Computed values

P-site vacancy with F added, near the interface of pseudomorphic In₀.₅Ga₀.₅As on InP(001), 2.3 angstroms inside the InP from interface 1 by TASK (remark: one site in one model; a metastable level in HSE06; the same calculation in HSE06 missed its lab check) => trap energy E_T − E_V for the +2/+1 transition, with respect to the In₀.₅Ga₀.₅As valence band 0.48 eV